{"formula": "decomposition of adsorbed CHNH to adsorbed CH and adsorbed NH on the Pt(111) surface", "xc": "harmonic transition-state theory on r²SCAN+rVV10//rev-vdW-DF2", "remark": "the same calculation in rev-vdW-DF2 missed its lab check on barriers", "log10 k_fwd (s⁻¹) at 200 °C": -3.9, "log10 k_fwd (s⁻¹) at 300 °C": -1.0, "log10 k_fwd (s⁻¹) at 400 °C": 1.1, "log10 of the reverse reaction rate per site in s⁻¹ at unit coverages and 300 °C": -5.7}
{"formula": "reaction Ru(cymene)* → Ru(cyclo[C(CH(CH2)(CH3))CHCHC(CH3)CHCH])* + H* on Ru(10-15)", "case": "cymene: p-cymene", "xc": "harmonic transition-state theory on optB88-vdW//rev-vdW-DF2", "remark": "the same calculation in rev-vdW-DF2 missed its lab check on barriers", "log10 k_fwd (s⁻¹) at 200 °C": 9.5, "log10 k_fwd (s⁻¹) at 300 °C": 10.1, "log10 k_fwd (s⁻¹) at 400 °C": 10.6, "log10 of the reverse reaction rate per site in s⁻¹ at unit coverages and 300 °C": 5.9}
{"formula": "the reaction CH3NH* → CH2NH* + H* on Mo(321)", "xc": "harmonic transition-state theory on optB88-vdW//rev-vdW-DF2", "remark": "the same calculation in rev-vdW-DF2 missed its lab check on barriers", "log10 k_fwd (s⁻¹) at 200 °C": 7.7, "log10 k_fwd (s⁻¹) at 300 °C": 8.5, "log10 k_fwd (s⁻¹) at 400 °C": 9.1, "log10 of the reverse reaction rate per site in s⁻¹ at unit coverages and 300 °C": 6.6}
{"formula": "reaction Mo(N(CH3)2)2N* → Mo(N(CH3)2)N* + N(CH3)2* on Mo/N-terminated β-Mo2N(001)", "xc": "harmonic transition-state theory on RPBE//rev-vdW-DF2", "log10 k_fwd (s⁻¹) at 200 °C": -4.3, "log10 k_fwd (s⁻¹) at 300 °C": -1.2, "log10 k_fwd (s⁻¹) at 400 °C": 1.0, "log10 of the reverse reaction rate per site in s⁻¹ at unit coverages and 300 °C": 3.2}
{"formula": "dissociation of SiCl3N(CH3)2* into SiCl2N(CH3)2* and Cl* on the Si-terminated TiSi(210) surface (lattice parameters b < c < a)", "xc": "harmonic transition-state theory on r²SCAN+rVV10//rev-vdW-DF2", "remark": "the same calculation in rev-vdW-DF2 missed its lab check on barriers", "log10 k_fwd (s⁻¹) at 200 °C": 7.4, "log10 k_fwd (s⁻¹) at 300 °C": 8.0, "log10 k_fwd (s⁻¹) at 400 °C": 8.5, "log10 of the reverse reaction rate per site in s⁻¹ at unit coverages and 300 °C": -3.0, "log10 of the reactive sticking coefficient at 300 °C": -1.9}
{"formula": "Ta(NH3)Cl5* → TaCl5* + NH3* on TaN(10-11) (ε phase, N-term.)", "xc": "harmonic transition-state theory on RPBE//rev-vdW-DF2", "remark": "the barrier may be far too high, as the path may not begin at the reactant's lowest pose; only an estimate, as no saddle converged", "log10 k_fwd (s⁻¹) at 200 °C": 5.3, "log10 k_fwd (s⁻¹) at 300 °C": 6.6, "log10 k_fwd (s⁻¹) at 400 °C": 7.5, "log10 of the reverse reaction rate per site in s⁻¹ at unit coverages and 300 °C": -2.2}
{"formula": "*CH3CH decomposition to *CH3 + *CH over the Ni/Si-terminated (010) facet of NiSi (lattice constants b < a < c)", "xc": "harmonic transition-state theory on rev-vdW-DF2", "remark": "this method missed its lab check on barriers; the surface itself rearranges", "log10 k_fwd (s⁻¹) at 200 °C": -4.4, "log10 k_fwd (s⁻¹) at 300 °C": -1.4, "log10 k_fwd (s⁻¹) at 400 °C": 0.8, "log10 of the reverse reaction rate per site in s⁻¹ at unit coverages and 300 °C": -3.2}
{"formula": "reaction NiCl(a) → Ni(a) + Cl(a) on NiAl(110) with a mixed Al/Ni termination", "xc": "harmonic transition-state theory on r²SCAN+rVV10//rev-vdW-DF2", "remark": "the same calculation in rev-vdW-DF2 missed its lab check on barriers", "log10 k_fwd (s⁻¹) at 200 °C": 7.5, "log10 k_fwd (s⁻¹) at 300 °C": 8.4, "log10 k_fwd (s⁻¹) at 400 °C": 9.0, "log10 of the reverse reaction rate per site in s⁻¹ at unit coverages and 300 °C": 11.9}
{"formula": "the reaction CHNH2* → CNH2* + H* on Si/Ti-terminated Ti5Si3(0001)", "xc": "harmonic transition-state theory on rev-vdW-DF2", "remark": "this method missed its lab check on barriers; the program warned about an electronic state", "log10 k_fwd (s⁻¹) at 200 °C": 6.4, "log10 k_fwd (s⁻¹) at 300 °C": 7.6, "log10 k_fwd (s⁻¹) at 400 °C": 8.5, "log10 of the reverse reaction rate per site in s⁻¹ at unit coverages and 300 °C": -1.3}
{"formula": "conversion of the ring species cyclo[CCH(O)CHCH2CHCH]* to cyclo[CCH(O)CHCHCHCH]* with release of H* onto Ir(211)", "xc": "harmonic transition-state theory on RPBE//rev-vdW-DF2", "log10 k_fwd (s⁻¹) at 200 °C": 7.8, "log10 k_fwd (s⁻¹) at 300 °C": 8.8, "log10 k_fwd (s⁻¹) at 400 °C": 9.5, "log10 of the reverse reaction rate per site in s⁻¹ at unit coverages and 300 °C": 2.9}
{"formula": "SiClI* ⟶ SiI* + Cl* dissociation on the mixed Ru/Si-terminated (110) facet of RuSi (CsCl type)", "xc": "harmonic transition-state theory on r²SCAN+rVV10//rev-vdW-DF2", "remark": "the same calculation in rev-vdW-DF2 missed its lab check on barriers", "log10 k_fwd (s⁻¹) at 200 °C": 6.5, "log10 k_fwd (s⁻¹) at 300 °C": 7.6, "log10 k_fwd (s⁻¹) at 400 °C": 8.3, "log10 of the reverse reaction rate per site in s⁻¹ at unit coverages and 300 °C": 10.7}
{"formula": "cyclo[CH2CH2CHCHCH2CHCHCH]* + O* → cyclo[CH2CHCHCH2CHCHCHCH]* + OH* on Cu(111)", "xc": "harmonic transition-state theory on optB88-vdW//rev-vdW-DF2", "remark": "the same calculation in rev-vdW-DF2 missed its lab check on barriers", "log10 k_fwd (s⁻¹ per site, unit coverages) at 200 °C": 8.2, "log10 k_fwd (s⁻¹ per site, unit coverages) at 300 °C": 9.1, "log10 k_fwd (s⁻¹ per site, unit coverages) at 400 °C": 9.6, "log10 of the reverse reaction rate per site in s⁻¹ at unit coverages and 300 °C": 7.3}
{"formula": "WO(OH)* + H* → WO* + H2O* on W(110)", "xc": "harmonic transition-state theory on rev-vdW-DF2", "remark": "this method missed its lab check on barriers; the saddle is only one stage's, and another may be higher; DFT didn't follow the whole path", "log10 k_fwd (s⁻¹ per site, unit coverages) at 200 °C": -13.0, "log10 k_fwd (s⁻¹ per site, unit coverages) at 300 °C": -8.2, "log10 k_fwd (s⁻¹ per site, unit coverages) at 400 °C": -4.8, "log10 of the reverse reaction rate per site in s⁻¹ at unit coverages and 300 °C": 9.8}
{"formula": "CH2CHCC(ads) → CHCHCC(ads) + H(ads) on Al-terminated Al3Ta(110)", "xc": "harmonic transition-state theory on rev-vdW-DF2", "remark": "this method missed its lab check on barriers", "log10 k_fwd (s⁻¹) at 200 °C": 2.6, "log10 k_fwd (s⁻¹) at 300 °C": 4.5, "log10 k_fwd (s⁻¹) at 400 °C": 5.9, "log10 of the reverse reaction rate per site in s⁻¹ at unit coverages and 300 °C": 7.3}
{"formula": "SiI2CH3* → CH3* + SiI2* on Si-terminated C54-TiSi2(111)", "xc": "harmonic transition-state theory on r²SCAN+rVV10//rev-vdW-DF2", "remark": "the same calculation in rev-vdW-DF2 missed its lab check on barriers", "log10 k_fwd (s⁻¹) at 200 °C": 2.2, "log10 k_fwd (s⁻¹) at 300 °C": 4.0, "log10 k_fwd (s⁻¹) at 400 °C": 5.3, "log10 of the reverse reaction rate per site in s⁻¹ at unit coverages and 300 °C": 6.5}
{"formula": "*Rh(C2H4) → *Rh + *C2H4 on Rh(211)", "xc": "harmonic transition-state theory on r²SCAN+rVV10//rev-vdW-DF2", "remark": "the same calculation in rev-vdW-DF2 missed its lab check on barriers; the saddle is mainly another motion than the bond's breaking; the slab's lower magnetic state isn't used", "log10 k_fwd (s⁻¹) at 200 °C": 7.6, "log10 k_fwd (s⁻¹) at 300 °C": 8.5, "log10 k_fwd (s⁻¹) at 400 °C": 9.0, "log10 of the reverse reaction rate per site in s⁻¹ at unit coverages and 300 °C": 8.0}
{"formula": "reaction between adsorbed Al(CH3CH(CH2)CH3)3 and adsorbed TiCl4 yielding Al(CH3CH(CH2)CH3)3Cl and TiCl3 adsorbates on aluminum-terminated Al3Ti(110)", "xc": "harmonic transition-state theory on RPBE//rev-vdW-DF2", "remark": "the saddle is only one stage's, and another may be higher; DFT didn't follow the whole path", "log10 k_fwd (s⁻¹ per site, unit coverages) at 200 °C": 2.5, "log10 k_fwd (s⁻¹ per site, unit coverages) at 300 °C": 4.5, "log10 k_fwd (s⁻¹ per site, unit coverages) at 400 °C": 5.9, "log10 of the reverse reaction rate per site in s⁻¹ at unit coverages and 300 °C": 2.3}
{"formula": "CH3CHC(O)CHCHCHCH* + O* → CH2CHC(O)CHCHCHCH* + OH* on Ni(111)", "xc": "harmonic transition-state theory on optB88-vdW//rev-vdW-DF2", "remark": "the same calculation in rev-vdW-DF2 missed its lab check on barriers; close to its periodic image, so may depend on the cell's size", "log10 k_fwd (s⁻¹ per site, unit coverages) at 200 °C": 1.8, "log10 k_fwd (s⁻¹ per site, unit coverages) at 300 °C": 3.7, "log10 k_fwd (s⁻¹ per site, unit coverages) at 400 °C": 5.1, "log10 of the reverse reaction rate per site in s⁻¹ at unit coverages and 300 °C": 3.6}
{"formula": "the reaction Al(C2H5)* + H* → Al* + C2H6* on Al/Co-terminated CoAl(110)", "xc": "harmonic transition-state theory on r²SCAN+rVV10//rev-vdW-DF2", "remark": "the same calculation in rev-vdW-DF2 missed its lab check on barriers; the slab's lower magnetic state isn't used", "log10 k_fwd (s⁻¹ per site, unit coverages) at 200 °C": -8.0, "log10 k_fwd (s⁻¹ per site, unit coverages) at 300 °C": -4.4, "log10 k_fwd (s⁻¹ per site, unit coverages) at 400 °C": -1.8, "log10 of the reverse reaction rate per site in s⁻¹ at unit coverages and 300 °C": 4.7}
{"formula": "CH2NH2* → CHNH2* + H* step on the Si-terminated IrSi(011) slab (axes b < a < c)", "xc": "harmonic transition-state theory on RPBE//rev-vdW-DF2", "log10 k_fwd (s⁻¹) at 200 °C": 8.1, "log10 k_fwd (s⁻¹) at 300 °C": 9.1, "log10 k_fwd (s⁻¹) at 400 °C": 9.8, "log10 of the reverse reaction rate per site in s⁻¹ at unit coverages and 300 °C": 11.1}
{"formula": "CH3Cl* -> CH3* + Cl* on RhSi(011) with the MnP structure, Si-terminated, in the b < a < c setting", "xc": "harmonic transition-state theory on RPBE//rev-vdW-DF2", "log10 k_fwd (s⁻¹) at 200 °C": 3.6, "log10 k_fwd (s⁻¹) at 300 °C": 5.1, "log10 k_fwd (s⁻¹) at 400 °C": 6.1, "log10 of the reverse reaction rate per site in s⁻¹ at unit coverages and 300 °C": -11.9, "log10 of the reactive sticking coefficient at 300 °C": -10.6}
{"formula": "reaction cyclo[CH(Si)CHCHCHCH]* → (Cp)* + Si* on Ni-terminated δ-Ni2Si(100) (axes b < a < c)", "xc": "harmonic transition-state theory on optB88-vdW//rev-vdW-DF2", "remark": "the same calculation in rev-vdW-DF2 missed its lab check on barriers", "log10 k_fwd (s⁻¹) at 200 °C": 7.0, "log10 k_fwd (s⁻¹) at 300 °C": 8.2, "log10 k_fwd (s⁻¹) at 400 °C": 9.0}
{"formula": "CH3CH(CH2)NC(CH3)O* + O* → CH3CH(CH)NC(CH3)O* + OH* on Co(0001)", "xc": "harmonic transition-state theory on r²SCAN+rVV10//rev-vdW-DF2", "remark": "the same calculation in rev-vdW-DF2 missed its lab check on barriers", "log10 k_fwd (s⁻¹ per site, unit coverages) at 200 °C": 2.7, "log10 k_fwd (s⁻¹ per site, unit coverages) at 300 °C": 4.6, "log10 k_fwd (s⁻¹ per site, unit coverages) at 400 °C": 5.9, "log10 of the reverse reaction rate per site in s⁻¹ at unit coverages and 300 °C": 4.6}
{"formula": "the reaction SiClOC(CH3)(CHC(CH3)(O))* → SiOC(CH3)(CHC(CH3)(O))* + Cl* on Co/Si-terminated CoSi(100)", "xc": "harmonic transition-state theory on rev-vdW-DF2", "remark": "this method missed its lab check on barriers; a lower path, on which other bonds change too, may exist", "log10 k_fwd (s⁻¹) at 200 °C": 6.7, "log10 k_fwd (s⁻¹) at 300 °C": 7.8, "log10 k_fwd (s⁻¹) at 400 °C": 8.6, "log10 of the reverse reaction rate per site in s⁻¹ at unit coverages and 300 °C": 9.5}